First-principles data

cubic Be5Co in F-43m; DFT-PBEsol; bulk elastic modulus 155 GPa